Computed values

HSE06 hybrid DFT gives the complex formed by a fluorine substitutional on oxygen and the gallium vacancy in beta-gallia [No. 12] (on the Ga site with 4 O neighbours at a mean 1.84 Å and the O site with 3 Ga neighbours at a mean 1.91 Å, net spin 3 μB at charge +1 and 2 μB at charge 0, in a metastable form at charge 0) (remark: the spin is unsure; such values missed their lab check) a ΔE_rel at q = +1, initial geometry q = 0 of 1.20 eV, a S (q = +1, from the q = 0 geometry) of 29, an effective vibrational quantum ħΩ at charge +1 along the generalized coordinate Q between charge states +1 and 0 of 36 meV, a ΔE_rel at q = 0, initial geometry q = +1 of 1.32 eV, a S (q = 0, from the q = +1 geometry) of 29 and an effective vibrational quantum ħΩ at charge 0 along the generalized coordinate Q between charge states +1 and 0 of 40 meV.
DD-r2SCAN gives an iridium substitutional on indium in bixbyite indium sesquioxide [No. 206] (on the In site with 6 O neighbours at a mean 2.18 Å, net spin 3 μB at charge +3 and 2 μB at charge +2) (remark: such barriers missed their lab check, and real ones can be far lower) a ΔEb for e⁻ capture (Marcus), initial charge state +3 of 1.45 eV.
HSE06-D3(BJ)//r2SCAN+rVV10 gives the reaction Hf(dmae)* + F* + Hdmae(g) → Hf(dmae)2* + HF(g) (dmae = 2-dimethylaminoethoxide) at a top Hf atom (originally bonded to 6 F; already out on the surface, 6.3 Å from its lattice site) on fluorinated (-111) surface of monoclinic HfO2 with 18.3 F atoms per nm² (in a rebuilt form of the surface, 1.31 nm² cell) (remark: not checked against measurements; includes a rearrangement of the surface; the last uptake includes an O atom's return to its site; the surface has many rebuilt forms, and lower ones may exist; the surface is metastable, as it has a lower form) a ΔE_uptake of the ligand of -0.95 eV.
HSE06 ΔSCF on r2SCAN+rVV10 geometries predicts that an F atom (in FN; bonded to N) of reacted NF3 (split into FN (on Ge and Si), F (on Si) and F (on Ge)) on bare Si0.5Ge0.5(100) in the p(2×2) buckled-dimer reconstruction (coverage 0.82 per nm²) (remark: one random arrangement of the alloy; other products may be lower; less sure, as electrons probably drifted into a level that the hole pulls down) has an EB(F 1s) (adsorbate-free surface E_vac = 0, calibrated to one experimental line) of 689.50 eV.
RPBE//rev-vdW-DF2 predicts that CHCCHCC(ads) → CHCC(ads) + CHC(ads) on IrAl(110) (Al/Ir termination, Al precoverage 15.6 nm⁻²) (1.02 nm² cell) (remark: not checked against measurements; the surface itself rearranges; the products may have a lower form, or attract) has an energy change of the surface reaction, each species adsorbed on its own of 0.88 eV.
rev-vdW-DF2 predicts that the reaction CH3* → CH2* + H* on Si-terminated NbSi2(10-12) precovered with 7.8 CH3 per nm² (1.53 nm² cell) (remark: this method missed its lab check on clean surfaces' barriers; the surface itself rearranges; the layer rearranges into a higher form than its reference, and a lower one may exist; may include a further rebuilding of the surface) has an ETS − EIS, with the adsorbed reactant as initial state of 0.61 eV and a ΔΔE_TS (covered − clean, each vs. gas phase) of 0.58 eV.
HSE06 ΔSCF on r2SCAN+rVV10 geometries gives an F atom (bonded to Hf of the surface; F-surface Hf 2.01 Å) of reacted NF3 (split into NO (with O from the slab, with no bond to the surface) and 3 × F (on Hf)) on fluorinated monoclinic HfO2(001) surface with 7.6 bridging F atoms per nm² (coverage 0.95 per nm²) (remark: its lab check passed, but had no case like this; one of several forms of this termination; the surface is metastable, as it has a lower form; other products may be lower) an EB(F 1s) (adsorbate-free surface E_vac = 0, calibrated to one experimental line) of 689.70 eV.
HSE06 hybrid DFT gives a gallium substitutional on magnesium in magnesia [No. 225] (charge 0, spin 1/2, about Oh symmetry, nucleus: Mg with 6 O at 2.06 to 2.11 Å, 4.24 Å from the atom with the most spin, mean of 6 alike) (remark: this charge is never the stable one; the isotropic part lacks core polarization) a ²⁵Mg isotropic hyperfine coupling constant of -7.04 MHz and an anisotropic ²⁵Mg hyperfine coupling constant b (A∥ = a + 2b) of -0.32 MHz.
r2SCAN meta-GGA gives magnesium in an interstitial position in w-aluminium nitride (neutral) a nearest-neighbor Mg–Al distance of 2.28 Å, a Mg–Al stretching force constant for the nearest Al atom of 11.0 eV/Å², a Mg–Al distance (2nd to 5th nearest Al atoms) of 2.47 Å and a bond-stretching force constant between magnesium and each of its 2nd to 5th closest aluminum atoms of 6.9 eV/Å².
harmonic transition-state theory on r2SCAN+rVV10//rev-vdW-DF2 predicts that the CH3OH* → CH2OH* + H* step on ruthenium(0001) carrying 3.1 preadsorbed N,N'-dimethylacetamidinate (Me-amd) ligands per nm² (1.59 nm² cell, Me-amd: N,N'-dimethylacetamidinate) (remark: the same calculation in rev-vdW-DF2 missed its lab check on clean surfaces' barriers) has a log10 of the forward rate constant in s⁻¹ at 200 °C of 5.2, a log10 of the forward rate constant in s⁻¹ at 300 °C of 6.1, a log10 of the forward rate constant in s⁻¹ at 400 °C of 6.7, a common logarithm of the rate constant of the back reaction in s⁻¹ per site, at 300 °C and unit coverages of 3.2 and a log10(reaction probability per collision from the gas) at 300 °C, site blocking by the layer ignored of -6.4.
optB88-vdW//rev-vdW-DF2 predicts that Ni(CH2CHCH2)Cp adsorbed on Ni-terminated δ-Ni2Si(100) (axes b < a < c) precovered with 2.9 N(CH3)2 per nm² (1.05 nm² cell) (remark: the same calculation in rev-vdW-DF2 missed its lab check on clean surfaces; it binds differently on the clean surface) has a ΔE_ads relative to the clean surface (positive = weaker adsorption) of 1.90 eV.
LC-ωPBE-D3(BJ)/SMD//B3LYP-D4 gives the aqueous cleavage of the Ti-N bond of Ti(OH)3-NHTi(OH)3 (a cluster model of the oxidised surface of a nitride of Ti) by acetic acid (3 further explicit waters, etchant at 1 mol/L, a path on which the metal first binds the new group) (remark: this method missed its lab check; no saddle was found, so a constrained structure stands in for it; includes the metal's uptake of water; the metal may hold too few waters; forms with a further bridge, which can be much lower, were left out) a Gibbs free energy change ΔG on going from the separated reactants to the second TS (Ti–N scission) at 25 °C of -23.9 kJ/mol.
r2SCAN meta-GGA gives Mn substituting for Co at the coincidence interface of Si-terminated CoSi2(111) with N-terminated WC-type TaN(0001) (one solute atom per 0.86 nm², matched at 7:12 surface cells, rotated by 10.9°, TaN strained by -2.2% and -2.2%) (remark: not checked against measurements; an idealized interface, with no sites tried inside the TaN; a lower structure may exist; the clean interface may be only metastable; the conductor would break within itself first; the fracture surfaces are metastable) a substitutional-solute segregation energy to the CoSi2 fracture surface from bulk CoSi2 (negative for favorable segregation) of -0.56 eV.
r2SCAN+rVV10 + harmonic transition-state theory on rescaled rev-vdW-DF2 geometries and vibrations gives outdiffusion of sulfur at the TaSi2(10-12) surface with Si termination (1.0 S atoms/nm², from its most stable site up to 2.15 Å deep to that on the surface) (remark: not checked against measurements; a host atom moved far off its site; metastable, as a structure with a displaced host atom lies over 1 eV lower; a lower route may have been missed) a base-10 logarithm of the rate constant in s⁻¹ at 200 °C of 6.0, a base-10 logarithm of the rate constant in s⁻¹ at 300 °C of 7.2 and a base-10 logarithm of the rate constant in s⁻¹ at 400 °C of 8.1.
LAK on r2SCAN geometries predicts that a Zn atom (bonded to 4 O; 2.99 Å from the defect) at an O vacancy holding one H (charge +1; as H on metal; the missing O was bonded to 3 In and 1 Ga; nearest metals Ga at 1.9 Å, In at 2.2 Å, In at 2.3 Å, In at 2.7 Å and Zn at 3.0 Å) in amorphous mixed oxide of indium, gallium and zinc in the atomic proportions 3:1:2 (remark: such values missed their lab check; a learned potential made the glass) has a nuclear quadrupole coupling constant C_Q of ⁶⁷Zn of 30.8 MHz.
HSE06 on r2SCAN geometries predicts that the O atom (of those within 4 Å) whose 1s level changes most at interstitial H (charge -1) in amorphous mixed oxide of indium, gallium and zinc in the atomic proportions 4:1:1 (remark: such values missed their lab check; a learned potential made the glass; some sites aren't minima in HSE06; some sites include a lasting rearrangement of the glass; most sites probably have a lower form) has a mean absolute nuclear quadrupole coupling constant C_Q of oxygen-17 across 28 sites of 3.90 MHz, a minimum absolute nuclear quadrupole coupling constant C_Q of oxygen-17 among 28 sites of 1.55 MHz, a largest absolute ¹⁷O NQCC (C_Q) of 28 oxygen sites of 6.70 MHz, a 1σ width of the distribution of oxygen-17 quadrupolar coupling (C_Q) magnitudes over 28 sites of 1.61 MHz, a mean abs(C_Q) of ¹⁷O bonded to 2 In and 1 Ga (3 sites) of 5.13 MHz and a magnitude of the ¹⁷O quadrupole coupling constant C_Q (e²qQ/h), mean of 3 sites bonded to 2 In, 1 Ga and 1 Zn of 2.87 MHz.